Calculated properties

Task: estimate the RPBE result for O substituting for N at the Σ7 (21-30) twin boundary in WC-type TaN (areal solute density 1/0.90 nm⁻²) (remark: not checked against measurements).
Answer: impurity segregation energy at the most favourable site with respect to a substitutional lattice site in bulk TaN (negative = exothermic) -1.25 eV